{"compound": "In-Ga-Zn oxide (amorphous, 3:2:1 metal atomic ratio)", "system": "O atom (bonded to 1 In, 1 Ga and 2 Zn; 2.92 Å from the defect) at interstitial H (charge -1; as H on metal; nearest metals Zn at 1.7 Å, Zn at 1.8 Å, Ga at 3.1 Å, Zn at 3.1 Å and Ga at 3.2 Å)", "method": "r2SCAN meta-GGA", "remark": "not checked against measurements; a learned potential made the glass; usually not the lowest form at this charge; without the cell's charged background, about 0.2 eV higher per unit of positive charge; with the core hole its sign may differ", "initial-state ΔBE(O 1s) vs. the O mean in the defect-free film [eV]": 0.11, "change in the atom's initial-state O 1s binding energy on introducing the defect [eV]": -0.12}
{"compound": "amorphous In-Ga oxide (In:Ga = 1:5)", "system": "O atom (bonded to 1 In and 2 Ga; 3.09 Å from the defect) at interstitial H (charge +1; as a hydroxyl; nearest metals Ga at 2.5 Å, Ga at 2.6 Å, In at 2.8 Å, Ga at 2.8 Å and Ga at 2.8 Å)", "method": "r2SCAN meta-GGA", "remark": "not checked against measurements; a learned potential made the glass; includes a lasting rearrangement of the glass; without the cell's charged background, about 0.2 eV higher per unit of positive charge; with the core hole its sign may differ", "initial-state ΔBE(O 1s) vs. the O mean in the defect-free film [eV]": -0.05, "change in the atom's initial-state O 1s binding energy on introducing the defect [eV]": -0.44}
{"compound": "amorphous indium-zinc oxide (1:2 In:Zn)", "system": "O atom (neighbours Zn at 1.93 Å (which has 3 O), Zn at 1.96 Å (4 O), Zn at 1.98 Å (4 O), In at 2.25 Å (6 O); 2.52 Å from the defect) at interstitial H (charge -1; as H on metal; nearest metals Zn at 1.9 Å, In at 1.9 Å, Zn at 1.9 Å, Zn at 3.2 Å and Zn at 3.2 Å)", "method": "r2SCAN meta-GGA", "remark": "not checked against measurements; a learned potential made the glass; usually not the lowest form at this charge; includes a lasting rearrangement of the glass; without the cell's charged background, about 0.2 eV higher per unit of positive charge; with the core hole its sign may differ", "initial-state ΔBE(O 1s) vs. the O mean in the defect-free film [eV]": -0.11, "change in the atom's initial-state O 1s binding energy on introducing the defect [eV]": -0.36}
{"compound": "In-Ga-Zn oxide (amorphous, 10:1:1 metal atomic ratio)", "system": "O atom (bonded to 3 In; 3.26 Å from the defect) at an O vacancy holding one H (charge +1; as H on metal; the missing O was bonded to 4 In; nearest metals In at 2.1 Å, In at 2.1 Å, In at 2.5 Å, In at 2.9 Å and Zn at 3.7 Å)", "method": "r2SCAN meta-GGA", "remark": "not checked against measurements; a learned potential made the glass; without the cell's charged background, about 0.2 eV higher per unit of positive charge; with the core hole its sign may differ", "initial-state ΔBE(O 1s) vs. the O mean in the defect-free film [eV]": -0.10, "change in the atom's initial-state O 1s binding energy on introducing the defect [eV]": 0.07}
{"compound": "In-Ga-Zn oxide (amorphous, 5:1:6 metal atomic ratio)", "system": "O atom (bonded to 3 In; 2.94 Å from the defect) at an O vacancy holding one H (charge +1; as H on metal; the missing O was bonded to 3 In and 1 Ga; nearest metals Ga at 1.7 Å, In at 2.4 Å, In at 2.4 Å, In at 2.8 Å and Zn at 3.5 Å)", "method": "r2SCAN meta-GGA", "remark": "not checked against measurements; a learned potential made the glass; without the cell's charged background, about 0.2 eV higher per unit of positive charge; with the core hole its sign may differ", "initial-state ΔBE(O 1s) vs. the O mean in the defect-free film [eV]": -0.41, "change in the atom's initial-state O 1s binding energy on introducing the defect [eV]": 0.24}
{"compound": "In-Ga-Zn oxide (amorphous, 2:3:1 metal atomic ratio)", "system": "O atom (bonded to 1 In, 2 Ga and 1 Zn; 2.60 Å from the defect) at interstitial H (charge -1; as H on metal; nearest metals In at 1.9 Å, In at 1.9 Å, In at 2.8 Å, Ga at 3.0 Å and Ga at 3.1 Å)", "method": "r2SCAN meta-GGA", "remark": "not checked against measurements; a learned potential made the glass; usually not the lowest form at this charge; includes a lasting rearrangement of the glass; without the cell's charged background, about 0.2 eV higher per unit of positive charge; with the core hole its sign may differ", "initial-state ΔBE(O 1s) vs. the O mean in the defect-free film [eV]": 0.11, "change in the atom's initial-state O 1s binding energy on introducing the defect [eV]": -0.20}
{"compound": "amorphous indium-zinc oxide (5:1 In:Zn)", "system": "O atom (bonded to 4 In; 3.37 Å from the defect) at an O vacancy holding two H (charge +2; as one H on metal and a hydroxyl; the missing O was bonded to 2 In and 1 Zn; nearest metals Zn at 1.9 Å, In at 2.3 Å, In at 2.5 Å, Zn at 2.7 Å and In at 3.4 Å)", "method": "r2SCAN meta-GGA", "remark": "not checked against measurements; a learned potential made the glass; without the cell's charged background, about 0.2 eV higher per unit of positive charge; with the core hole its sign may differ", "initial-state ΔBE(O 1s) vs. the O mean in the defect-free film [eV]": -0.07, "change in the atom's initial-state O 1s binding energy on introducing the defect [eV]": 0.00}
{"compound": "In-Ga-Zn oxide (amorphous, 3:1:1 metal atomic ratio)", "system": "O atom (neighbours Ga at 1.86 Å (which has 4 O), In at 2.06 Å (4 O), In at 2.18 Å (6 O)), defect-free, quenched sample 5", "method": "r2SCAN meta-GGA", "remark": "not checked against measurements; a learned potential made the glass", "initial-state ΔBE(O 1s) vs. the O mean in the defect-free film [eV]": -0.03}